Calculated properties

Calculations on CrVGeC (space group P3̄m1, #164) with r2SCAN yield a volume of 11.9 Å³/atom.

Calculations on Sc3Ge4 (space group Cmcm) with r2SCAN yield a formation energy of -0.74 eV/atom.

Calculations on PdHf₃C(011) (space group Cmcm, #63) with r2SCAN yield a work function of 3.83 eV.

With HSE06, we obtain for Ca₃AsP₂ (space group P6̄2m, #189) a volume of 24.9 Å³/atom.